Computed values

At the HSE06 hybrid DFT level, Nb on Mo's site beside a vacancy of Se in free-standing monolayer 2H-MoSe2 (remark: such sites, shapes and spins missed their lab check) shows a total magnetic moment (spin only) in charge state -2 of 1 μ_B, a nearest-neighbor Nb–Se distance in charge state -2 of 2.55 Å and a q_Bader(Nb), charge state -2 of 1.38 e.

According to HSE06 hybrid DFT, an N vacancy with added Cl near the interface of SiO2 on Si3N4 (1.1 Å into the amorphous SiO2 from interface 1) (remark: one site in one model) has a total spin moment in charge state 0 of 0.00 μ_B, a closest-neighbor bond length of the Cl atom, to Si, charge state 0 of 2.127 Å and an IAO-based partial atomic charge on Cl at total charge 0 of -0.09 e.

At the HSE06 hybrid DFT level, missing O atom with S added, near the boundary of amorphous HfO2 on amorphous InGaZnO4 (d_int = 0.8 Å (in a-InGaZnO4, from interface #1)) (remark: one site in one model; the passivant doesn't stay bonded at the defect) shows a total spin moment in charge state +4 of 0.00 μ_B, a closest-neighbor bond length of the S atom, to O, charge state +4 of 1.595 Å and an IAO-based partial atomic charge on S at total charge +4 of 0.77 e.

At the HSE06 hybrid DFT level, C on Si's site near the interface of nitrided SiO2 on 4H-SiC(11-20) (0.9 Å into the 4H-SiC from interface 2, at a site bonded to 1 C + 2 N + 1 O) (remark: one site in one model) shows a total spin moment in charge state +1 of 1 μ_B, a closest-neighbor bond length of the C atom, to O, charge state +1 of 1.328 Å, an IAO-based partial atomic charge on C at total charge +1 of 0.56 e and a largest Hirshfeld-projected spin on any one atom, an C atom, charge state +1 of 0.57 μ_B.

At the HSE06 hybrid DFT level, interstitial H near the interface of amorphous SiO2 on amorphous InGaZnO4 (5.3 Å into the amorphous InGaZnO4 from interface 1, bonded to 1 O at charge +1, bonded to 1 Ga at charge -1) (remark: one site in one model) shows a total spin moment in charge state -1 of 0.00 μ_B, a closest-neighbor bond length of the H atom, to Ga, charge state -1 of 1.613 Å and an IAO-based partial atomic charge on H at total charge -1 of -0.21 e.

According to HSE06 hybrid DFT, Ge on Sn's site beside a vacancy of S in free-standing monolayer 1T-SnS2 (remark: such sites, shapes and spins missed their lab check) has a total magnetic moment (spin only) in charge state 0 of 0.0 μ_B, a nearest-neighbor Ge–S distance in charge state 0 of 2.42 Å, a q_Bader(Ge), charge state 0 of 0.91 e, a total magnetic moment (spin only) in charge state -1 of 1 μ_B, a nearest-neighbor Ge–S distance in charge state -1 of 2.21 Å and a q_Bader(Ge), charge state -1 of 1.47 e.

According to HSE06 hybrid DFT, C on N's site in free-standing monolayer ZrNCl (β) (remark: such sites, shapes and spins missed their lab check) has a total magnetic moment (spin only) in charge state +2 of 1 μ_B, a nearest-neighbor C–N distance in charge state +2 of 1.41 Å, a q_Bader(C), charge state +2 of -0.73 e, a total magnetic moment (spin only) in charge state +1 of 0.0 μ_B, a nearest-neighbor C–N distance in charge state +1 of 1.56 Å and a q_Bader(C), charge state +1 of -1.18 e.

According to HSE06 hybrid DFT, a Si dangling bond (backed by three O) with added S near the interface of SiO2 on Si(001) (d_int = 3.1 Å (in a-SiO2, from interface #1)) (remark: one site in one model) has a total spin moment in charge state 0 of 1 μ_B, a closest-neighbor bond length of the S atom, to Si, charge state 0 of 2.12 Å, an IAO-based partial atomic charge on S at total charge 0 of -0.18 e and a largest Hirshfeld-projected spin on any one atom, an S atom, charge state 0 of 0.87 μ_B.